Calculated properties

Formula  Space group  Case  Functional  Remark  Result
amorphous Ga-Zn oxide (Ga:Zn = 1:5)  -  Zn atom (bonded to 4 O; 3.03 Å from the defect) at an O vacancy holding one H (charge +1; as H on metal; the missing O was bonded to 4 Zn; nearest metals Zn at 1.8 Å, Zn at 1.9 Å, Zn at 2.6 Å, Zn at 2.7 Å and Zn at 3.1 Å)  r2SCAN  such values missed their lab check; a learned potential made the glass  C_Q(⁶⁷Zn) 22.4 MHz; electric field gradient asymmetry parameter 0.73
freestanding (101)-oriented Hf0.5Zr0.5O2 thin film 8 cation layers thick, cut from the ferroelectric orthorhombic Pca2_1 phase  -  polar axis: c, ordering: alternate Hf and Zr planes, adsorbate loading per face: 3 HF per 37 Å²  one-shot HSE06 on r²SCAN+rVV10 orbitals and geometries  not checked against measurements; it may have no barrier to the lower form; sensitive to the arrangement of H; only metastable; the k-mesh can miss a band edge  electron affinity of the P+ face measured from the bulk EC 1.02 eV; electron affinity χ of the negatively poled surface, referenced to the bulk conduction band minimum 3.50 eV
amorphous SiO2 surface model (OH coverage = 4.1 nm⁻²)  -  band of the torsion of OH bonded to Si (one mode per cell) at the reacting site after the step O-H* + O-Hf(OH)3* → (O)2Hf(OH)2* + H2O (earlier: HfCl4 binds at O-H and loses Cl as HCl, then H2O replaces the grafted group's Cl with OH, releasing HCl (three times)), simulation cell of 1.5 nm²  rev-vdW-DF2  not checked against measurements; one small patch, and a learned potential made the glass; the product may have lower forms  IR band intensity per simulation cell (electric field along the surface normal) 28 km/mol
cubic BN  -  Be(B)–H(i), most favourable atomic arrangement for each defect charge  HSE06  not checked against measurements  formation energy change ΔE_form of the defect in charge state 0 for a -1.5% hydrostatic change in cell volume 191 meV; formation energy change ΔE_form of the defect in charge state 0 for a +1.5% hydrostatic change in cell volume -194 meV; change in defect formation energy at -2% biaxial strain in the (001) plane, most favorable orientation, charge state 0 291 meV; change in defect formation energy at +2% biaxial strain in the (001) plane, most favorable orientation, charge state 0 -458 meV; ΔE_form (-1% strain, uniaxial stress ∥ [110], q = 0, most stable orientation) 55 meV; ΔE_form (+1% strain, uniaxial stress ∥ [110], q = 0, most stable orientation) -143 meV
amorphous ternary oxide containing indium and zinc in a mole ratio of 1 to 1  -  O atom (neighbours In at 2.08 Å (which has 6 O), In at 2.15 Å (6 O), In at 2.17 Å (6 O), In at 2.59 Å (6 O)), no defects, quench #5, broadening = 1 eV, energy calibrated to expt. ZnO peak  r²SCAN with half a core hole  such values missed their lab check; a learned potential made the glass  O K-edge absorption onset at a cross section of 0.25 Mb 530.98 eV; spectral centroid Ec of the oxygen K-edge absorption in the range 528 to 548 eV 538.34 eV; photon energy of the 1st of 4 absorption maxima at the oxygen K edge 532.9 eV; O K-edge photoabsorption peak location (no. 2 of 4) 537.9 eV; O K-edge absorption peak energy (3rd of 4 peaks) 543.6 eV; O K-edge XANES peak energy (peak 4 of 4) 546.2 eV
pristine Cu(111)  -  C atom (bonded to 2 H, C and P) of intact adsorbed BuPO3H2, adsorbate coverage of 0.67 per nm²  PBEsol ΔSCF on r²SCAN+rVV10 geometries  not checked against measurements  core-level C 1s binding-energy shift (relative to C bonded to 2 H, C and P in gaseous BuPO3H2, after adding the adsorbate-free surface's work function) -0.94 eV
the aqueous cleavage of the Ti-N bond of Ti(NH2)3-NHTi(NH2)3 (a cluster model of a nitrogen-rich nitride of Ti) by water  -  3 further explicit waters, in pure water, hydrolysis  ωB97M-V/C-PCM//B3LYP-D4  this method missed its lab check; includes the metal's uptake of water; the metal may hold too few waters; forms with a further bridge, which can be much lower, were left out  ΔG of the reactant complex vs. separated reactants (25 °C) -342.3 kJ/mol; free energy change from the separate reactants to the Ti-N bond-breaking transition state at 25 °C -309.8 kJ/mol
monoclinic HfO2  P21/c  Nb on Hf's site next to Si on Hf's site, net spin 1 μB at charge 0 and 2 μB at charge -1, in a metastable form at charge -1  DD-r²SCAN  such barriers missed their lab check, and real ones can be far lower  ΔEb for e⁻ capture (Marcus), initial charge state 0 0.02 eV
amorphous ternary oxide containing indium and zinc in a mole ratio of 2 to 1  -  O atom (bonded to 3 In and 1 Zn; 2.77 Å from the defect) at interstitial H (charge -1; as H on metal; nearest metals Zn at 1.9 Å, In at 2.0 Å, Zn at 2.1 Å, Zn at 2.8 Å and In at 3.3 Å)  HSE06 on r²SCAN geometries  such values missed their lab check; a learned potential made the glass; usually not the lowest form at this charge  C_Q(¹⁷O) 2.51 MHz
amorphous ternary oxide containing indium and zinc in a mole ratio of 1 to 2  -  O atom (bonded to 4 Zn; 3.15 Å from the defect) at an O vacancy (charge 0; the missing O was bonded to 1 In and 3 Zn; nearest metals Zn at 1.7 Å, In at 2.4 Å, Zn at 2.4 Å, Zn at 2.7 Å and Zn at 3.0 Å)  r2SCAN  such values missed their lab check; a learned potential made the glass  C_Q(¹⁷O) 1.68 MHz; electric field gradient asymmetry parameter 0.64
otherwise clean Ge(001)-(2×1) surface  -  reaction SH* → S* + H* (decomposition of an adsorbed fragment; the group's H moves to a surface Ge atom that is bonded to its site, and its S atom bonds to a surface Ge atom that is two bonds from its site) at neighbouring atoms of two dimers in one row (Ge-SH and Ge-H), surface supercell of 2.56 nm²  transition-state theory on rev-vdW-DF2//r²SCAN+rVV10  r2SCAN+rVV10 missed its lab check on barriers; a state with two lone dangling bonds may have a lower, spin-polarized form  log k (base 10, s⁻¹), 300 °C 2.9; log k (base 10, s⁻¹), 400 °C 4.3; log k (base 10, s⁻¹), 500 °C 5.3
amorphous multicomponent oxide with In, Ga and Zn cations in a mole ratio of 3:1:2  -  Zn atom (bonded to 4 O; 2.99 Å from the defect) at an O vacancy holding one H (charge +1; as H on metal; the missing O was bonded to 3 In and 1 Ga; nearest metals Ga at 1.9 Å, In at 2.2 Å, In at 2.3 Å, In at 2.7 Å and Zn at 3.0 Å)  r2SCAN  not checked against measurements; a learned potential made the glass; without the cell's charged background, about 0.2 eV higher per unit of positive charge; with the core hole its sign may differ  Zn 1s binding energy shift in the initial-state approximation, relative to the Zn mean in the pristine film 0.28 eV; initial-state ΔBE(Zn 1s) vs. the same atom without the defect 0.14 eV
Ir(111), with a quarter layer of O in fcc hollows (2×2)  -  band of the antisymmetric Ru-C stretch of CH bonded to two C and Ru (4 modes per cell) at the reacting site after the step RuCp2 → C10H9Ru* + H* (RuCp2 dissociates at a C-H bond of a ring), 1.0 nm² cell  PBEsol  not checked against measurements; the product may have lower forms  IR band intensity per simulation cell (electric field along the surface normal) 13 km/mol
the reaction NiCl2* → NiCl* + Cl* on Al/Ni-terminated NiAl(110) precovered with 7.5 CH3 per nm²  -  0.94 nm² cell  r²SCAN+rVV10//rev-vdW-DF2  the same calculation in rev-vdW-DF2 missed its lab check on clean surfaces' barriers; the layer has a lower arrangement that the search missed; the saddle has no imaginary mode on a rigid slab; the layer rearranges into a higher form than its reference, and a lower one may exist; the barrier may be too low, as DFT didn't follow the whole path  apparent activation energy relative to the gas-phase reactant -1.49 eV; TS energy shift, covered minus clean surface, gas-referenced 1.07 eV
gaseous HfCpBr3  -  name: tribromo(cyclopentadienyl)hafnium  G0W0@ωB97X-D3(BJ)//ωB97X-D3(BJ)  not checked against measurements  IE of occupied level 1, numbered from the top with degenerate levels merged 9.7 eV; IE of occupied level 2, numbered from the top with degenerate levels merged 10.2 eV; IE of occupied level 3, numbered from the top with degenerate levels merged 10.9 eV; IE of occupied level 4, numbered from the top with degenerate levels merged 11.1 eV; IE of occupied level 5, numbered from the top with degenerate levels merged 11.3 eV; IE of occupied level 6, numbered from the top with degenerate levels merged 11.7 eV
aqueous-phase Si–O bond cleavage by H2O, aided by NH3, in the SiO_xN_y model cluster Si(NH2)2(OH)-OSiH3  -  1 M etchant, 3 more waters treated explicitly, associative channel  r²SCAN-D4/SMD//B3LYP-D4  this method missed its lab check  G(product complex) − G(separated reactants) at 25 °C 14.8 kJ/mol
gaseous ZnCp  -  name: (cyclopentadienyl)zinc  binary-encounter-Bethe (BEB) theory on G0W0 levels//ωB97X-D3(BJ)  not checked against measurements  rate coefficient for ionization by electron impact (Maxwell–Boltzmann distribution, k_BT_e = 2 eV) 9.1e-16 m³/s; rate coefficient for ionization by electron impact (Maxwell–Boltzmann distribution, k_BT_e = 3 eV) 5.3e-15 m³/s; rate coefficient for ionization by electron impact (Maxwell–Boltzmann distribution, k_BT_e = 5 eV) 2.6e-14 m³/s; rate coefficient for ionization by electron impact (Maxwell–Boltzmann distribution, k_BT_e = 10 eV) 1.2e-13 m³/s
monoclinic ZrO2  P21/c  Al on Zr's site next to Cl on O's site, charge 0, on the O site with 3 Zr at 2.05 to 2.16 Å, atom: Zr with 6 O at 2.05 to 2.24 Å and 1 Cl at 2.50 Å, 2.5 Å from the defect  r²SCAN ΔSCF  such values missed their lab check, which had only other elements  Zr 3d binding energy shift with respect to the pristine bulk 0.05 eV; Zr 3d BE shift due to initial-state effects, relative to the perfect lattice 0.10 eV; final-state contribution to the Zr 3d core-level shift relative to the perfect crystal -0.05 eV
subsurface N interstitial in W(100)  -  most stable subsurface site at depths of 2.15 to 4.3 Å, 1.2 N per nm²  rev-vdW-DF2  this method missed its lab check on pure metals  E_abs(N) vs. NH3(g) − 3/2 H2(g) (exothermic if < 0) 1.69 eV; energy relative to adsorbed N 3.06 eV
Cl at an interstitial site in amorphous Ga-Zn oxide (Ga:Zn = 1:2 at. ratio)  -  averaged across sites  HSE06 (relaxed in HSE06)  a learned potential made the glass; not checked against measurements; a lower hop is often missed; one hop doesn't show how mobile it is  lowest energy barrier for one Cl jump between sites at charge state -1 0.87 eV
CuCp adsorbed on Al/Cu-terminated θ-CuAl2(101)  -  -  rev-vdW-DF2  -  shortest interfacial Cu–Al bond, adsorbate Cu to surface Al 2.40 Å; d_min(Cu_ads-Cu_surf) 2.56 Å; shortest interfacial C–Al bond, adsorbate C to surface Al 2.15 Å; internal Cu-C bond length of the adsorbate 2.33 Å; length of the longest C-C bond within the adsorbed species 1.46 Å
O vacancy with added NH near the a-HfO2/a-Al2O3 interface  -  in the amorphous Al2O3, 0.1 Å away from interface 1  HSE06  one site in one model; its depth differs with its charge; this method missed its lab check  A_iso(14N) of the atom with the highest spin population, q = +3 36.5 MHz
initially bare Rh(100), after adsorbing 3.5 Cl per nm²  -  reaction 1/2 Cl2(g) → Cl(surface), 1.15 nm² cell  RPBE//r²SCAN+rVV10  r2SCAN+rVV10 missed its lab check  mean reaction energy between zero coverage and this coverage -1.80 eV; mean reaction energy between 0.9 nm⁻² and this coverage -1.79 eV
inward diffusion of nitrogen at the Al-terminated (110) face of γ-TiAl  -  indices of the four-atom cell, 1.5 N atoms/nm², from its most stable site up to 2.15 Å deep to that 2.15 to 5 Å deep  rev-vdW-DF2  not checked against measurements  Ea (overall, without ZPE) 2.44 eV; ΔZPE‡ -0.03 eV; pre-exp. factor (300 °C) 8.5e+12 s⁻¹
C  Fd-3m, #227  Ge(C)–Mg(C), charge -1, spin 1/2, about Cs symmetry, nucleus: C with 2 C at 1.44 Å, 1 Mg at 1.81 Å and 1 Ge at 2.01 Å, with the most spin  r²SCAN on HSE06 geometries  in a test radical the isotropic part was over 25% off the all-electron value  ¹³C isotropic hyperfine parameter a_iso 160 MHz; b(¹³C) (where A∥ = a + 2b) 49.1 MHz
CH3C(CH3)NCHCH2 adsorbed on Al-terminated Ni2Al3(10-11)  -  -  optB88-vdW//rev-vdW-DF2  the same calculation in rev-vdW-DF2 missed its lab check  chemisorption or physisorption energy (negative if bound) -2.97 eV; energy of formation from CH4(g), NH3(g) and H2(g) 2.82 eV
MoO2(acac)2 adsorbed on Mo(110) precovered with 4.6 NH per nm²  -  1.75 nm² cell, acac: acetylacetonate  rev-vdW-DF2  this method missed its lab check on clean surfaces  chemisorption or physisorption energy (negative if bound) -5.50 eV
single Cd adatom on a free-standing pristine 1T-HfS2 monolayer  -  -  rev-vdW-DF2 on r²SCAN+rVV10 geometries  the same calculation in r2SCAN+rVV10 missed its lab check; may not be converged  transition-state energy for penetration relative to the free atom 4.53 eV
SiC  P63mc  interstitial Na at the threading edge (a-type) dislocation, 4H polytype, Burgers vector 1/3⟨11-20⟩, line along [0001], glide plane (1-100), lowest core structure found, one defect per 10.1 Å of line  r2SCAN  this method missed its lab check in Si; the clean core has a lower form, which was corrected for; may not be converged with the cell's size; a better reconstructed core would probably bind less  Eb to the dislocation (Eb > 0 attractive), EF at midgap, q_core = -1, q_bulk = +1 6.05 eV; defect–dislocation binding energy for q = +1, positive for attraction 5.35 eV
fluorinated α-Al2O3(0001) with 5.1 terminal F and 5.1 bridging F per nm²  -  recoil ejection of AlF2 from the surface, single trajectory, E_recoil = 14.82 eV, AlF2 with its bridging ligands kicked collectively along the outward normal, 2 Al–O + 2 F–Al bonds to the surface, Al depth 1.61 Å below the top atom, cell area 1.37 nm², 0 K  r²SCAN molecular dynamics  -  spin magnetic moment within the atom-centered spheres of the AlF2 at 91.7 fs into the trajectory 0.00 Bohr magnetons
RuO4 adsorbed on Ru/Si-terminated CsCl-type RuSi(110) precovered with 4.1 N(CH3)2 per nm²  -  0.97 nm² cell  rev-vdW-DF2  the surface itself rearranges; the layer rearranges into a higher form than its reference, and a lower one may exist; an adsorbed state may be short-lived  d_min(Ru_ads-Ru_surf) 2.38 Å; shortest interfacial Ru–Si bond, adsorbate Ru to surface Si 2.92 Å; shortest interfacial O–Si bond, adsorbate O to surface Si 1.67 Å; shortest interfacial O–Ru bond, adsorbate O to surface Ru 2.07 Å; longest Ru-O bond length in the adsorbate 2.23 Å
Si(111) slab bearing a single chemisorbed OH on every top-layer atom  -  band of the O-H stretch of OH bonded to Si (8 modes per cell) at the reacting site before the step O-H* + HfCl4 → O-HfCl3* + HCl, simulation cell of 1.2 nm²  rev-vdW-DF2  an idealized termination  intensity-weighted mean harmonic frequency 3632 1/cm